Calculated properties

Crystal, Symmetry, System, Method, Remark, Result, measured
PbZn2O3, Immm, at 5 GPa, AM05, -, hole eff. mass (directional harmonic avg.) 0.731 m_0, -
tetragonal germanium disulphide, "I-42d, tetragonal", uniaxial strain ∥ [001]: -3%, PET-OMat-S (machine-learned potential), -, strain energy 0.963 meV per atom; tension-positive uniaxial stress -0.399 GPa, -
tetragonal Sc2Sr3O7, "I4/mmm, tetragonal", -0.75% equibiaxial strain in (001), SOGGA, -, calculated bandgap energy 0.00 eV, -
CdS, R3m, at 1.5 GPa, r2SCAN, -, CBM effective mass 0.16 m_0, CdS (phase not stated) at ambient pressure: electron mass 0.21 m_e (weighted average over directions)
tetragonal Co2YSi2, "I4/mmm, tetragonal", -, PBEsol+SOC, -, D(E) averaged from about 0.4 eV below to about 0.4 eV above EF 0.616 states/eV per atom, -
monoclinic C7H3F2P, "P21/m, monoclinic", -, AK13, -, CBM effective mass 5.34 m_0, -
orthorhombic AlCo2Sc2, "Immm, orthorhombic", -, r2SCAN, -, ΔHf -0.38 eV atom⁻¹, -
cubic SnCo4U, "F-43m, cubic", uniaxial strain ∥ [111]: +1.5%, r2SCAN, -, V/N 13.7 Å3/atom, -
orthorhombic AlCa2Ba, "Cmcm, orthorhombic", in the BaCa2Sn lattice, PBEsol, -, compression modulus 20 GPa, -
orthorhombic Al4SiO4, "Cmc21, orthorhombic", -, PBEsol, -, onset energy of strong light absorption (abs. coeff. 10/μm) 3.520 eV; reflectivity R(λ = 589 nm) 15.56 %; n(589 nm) 2.303; k (589 nm) 0.000; n(193 nm) 1.296; k (193 nm) 1.101, -
tetragonal IrW2Ta2, "I4/mmm, tetragonal", -, PBEsol, -, ΔHf -0.21 eV atom⁻¹, -
trigonal Ag3NiBa2Si2, "P3m1, trigonal", at a pressure of 4 GPa, HSEsol+SOC, -, V/N 21.8 Å3/atom, -
VS, P63mc, spins parallel, r2SCAN, -, D(E) averaged from about 0.4 eV below to about 0.4 eV above EF 0.539 states/eV per atom; degree of spin polarisation around EF 70.67 %; maximum local spin moment 2.284 μB, -
monoclinic Zn3Cd3SSe5, "Cm, monoclinic", -, MACE-MPA-0 (machine-learned potential), without LO-TO splitting, maximum zone-center phonon frequency (no LO-TO splitting) 264 cm^-1, -
tetragonal ZrHf3O8, "P-4m2, tetragonal", -1% equibiaxial strain in (110), GW (G₀W₀@PBE), -, calculated bandgap energy 6.00 eV, -
orthorhombic ZnCd3S3Te, "Amm2, orthorhombic", -, HSE06, doubtful: it includes the strain energy of another functional's geometry, ΔHf -0.49 eV atom⁻¹, -
Sn3GeTe4, P2/c, "+3% uniaxial strain along [001], other dimensions held", mBJ, -, onset energy of strong light absorption (abs. coeff. 10/μm) 0.953 eV; reflectivity R(λ = 589 nm) 67.21 %; n(589 nm) 3.759; k (589 nm) 4.817; n(193 nm) 1.379; k (193 nm) 1.619, -
orthorhombic Mo2Zr3HfSi4, "Imma, orthorhombic", -, PBEsol, -, D(E) averaged from about 0.4 eV below to about 0.4 eV above EF 0.400 states/eV per atom; relative energy vs. Amm2 ordering 0.074 meV per atom, -
trigonal RuTiBr6, "P-31m, trigonal", +1% biaxial (0001) strain at constant perpendicular cell length, HSE06, -, calculated bandgap energy 1.43 eV, -
rhombohedral Nb2Pb3O8, "R-3m, rhombohedral", -, r2SCAN, -, V/N 16.2 Å3/atom, -
Nb2Si3C5, I-4m2, -3.6% biaxial strain in the (001) plane, SCAN, -, D(E) averaged from about 0.2 eV below to about 0.2 eV above EF 0.255 states/eV per atom, -
trigonal GaAlCu3NiHf2, "P3m1, trigonal", +0.75% equibiaxial strain in (0001), PET-OMat-S (machine-learned potential), -, V/N 15.1 Å3/atom, -
tetragonal Rh4MnNb5, "P4/mmm, tetragonal", -, r²SCAN+rVV10, -, ΔHf -0.33 eV atom⁻¹, -
cubic CdCu7, "Fm-3m, cubic", uniaxial strain ∥ [001]: +1.5%, LAK, -, D(E) averaged from about 0.2 eV below to about 0.2 eV above EF 0.298 states/eV per atom, -